ωB97X-D3(BJ) gives gaseous OsO4⁻ (doublet, anion of: osmium tetroxide) an Os–O interatomic distance (central atom to ligand) of 1.733 Å, a smallest angle between two Os–O bonds at the same Os atom of 106 deg and a ∠(O–Os–O)_max of 116 deg. ωB97X-D3(BJ) gives gaseous OsOCl2⁺ (doublet, cation of: dichlorooxoosmium) a r(Os-O) of 1.618 Å, an Os–Cl interatomic distance (central atom to ligand) of 2.130 Å, a θ(Cl–Os–Cl) of 118 deg and a Cl–Os–O angle of 121 deg. ωB97X-D3(BJ) gives gaseous OsOCl4 (name: tetrachlorooxoosmium) a r(Os-O) of 1.627 Å, an Os–Cl interatomic distance (central atom to ligand) of 2.251 Å, a smallest angle between two Os–Cl bonds at the same Os atom of 84 deg, a ∠(Cl–Os–Cl)_max of 143 deg, a smallest Cl–Os–O valence angle of 108 deg and a widest Cl–Os–O angle of 109 deg. ωB97X-D3(BJ) gives gaseous OsOCl⁺ (triplet, cation of: chlorooxoosmium) (remark: a ground state's spin is unsure) a r(Os-O) of 1.629 Å, a r(Os-Cl) of 2.131 Å and a Cl–Os–O angle of 131 deg. ωB97X-D3(BJ) predicts that gaseous OsO2Cl2 (name: dichlorodioxoosmium) has an Os–O interatomic distance (central atom to ligand) of 1.672 Å, an Os–Cl interatomic distance (central atom to ligand) of 2.237 Å, a θ(Cl–Os–Cl) of 88 deg, a Cl–Os–O angle of 109 deg and a θ(O–Os–O) of 126 deg. ωB97X-D3(BJ) predicts that gaseous OsO2F⁺ (singlet, cation of: fluorodioxoosmium) has an Os–O interatomic distance (central atom to ligand) of 1.641 Å, a r(Os-F) of 1.784 Å, a F–Os–O angle of 125 deg and a θ(O–Os–O) of 111 deg.